DFT results

When an O atom (bonded to 1 In, 1 Ga and 2 Zn; 2.71 Å from the defect) at an O vacancy (charge +2; the missing O was bonded to 1 In and 2 Zn; nearest metals In at 2.1 Å, Zn at 2.3 Å, Zn at 3.0 Å, Ga at 3.3 Å and Zn at 3.4 Å) in amorphous multicomponent oxide with In, Ga and Zn cations in a mole ratio of 1:3:6 is calculated with r2SCAN (remark: not checked against measurements; a learned potential made the glass; without the cell's charged background, about 0.2 eV higher per unit of positive charge; with the core hole its sign may differ), the initial-state O 1s binding-energy shift (relative to its element's mean in the defect-free film) is 0.90 eV and the initial-state O 1s binding-energy shift (relative to the same atom without the defect) is 0.73 eV.

When Mg-Ti co-doped wurtzite AlN with 25% Mg and 25% Ti on the cation sites (σ = 0, single SQS configuration, Al$_{24}$Mg$_{12}$Ti$_{12}$N$_{48}$) is calculated with r2SCAN+rVV10 (remark: this method missed its lab check), the optical permittivity perpendicular to c is 5.24 and the optical permittivity along c is 5.55.